Q: What does r2SCAN give for the (110) surface of Hf5ON4 (space group I4/m)?
A: The electron work function is 3.2 eV.

Task: estimate the r²SCAN+U result for Mg2Cr2VO2(PO4)3 (space group P1).
Answer: incompressibility 147 GPa

Q: What does strained cells' levels (r²SCAN, without spin-orbit coupling) give for MgZn2P2 (space group P-3m1) (temperature: 600, bands: hse06, carriers: electrons, doping: 19)?
A: The deformation potential Ξ of the conduction band is 3.0 eV.

Task: estimate the r2SCAN result for LaPrFeN2 (space group Pnma).
Answer: heat of formation -1.2 eV per atom